Calculated properties

Calculations on Ti9S2 (I41/amd) with r²SCAN yield an EFG tensor eigenvalue Vzz for S of -1.81 ×10²¹ V/m², an EFG asymmetry parameter η at the S site of 0.68, a S quadrupolar coupling magnitude of 3.03 MHz and a frequency of the uppermost S NQR line of 1.63 MHz. With r2SCAN+rVV10, we obtain for BaLaAgSe2S (#63) a G-modulus of 27.5 GPa, a Young's modulus of 69.6 GPa, a negative ratio of transverse to axial strain of 0.27, a crystallographic density Dx of 5.80 g/cm^3, a bulk modulus of elasticity of 49.6 GPa and an A^U of 0.29.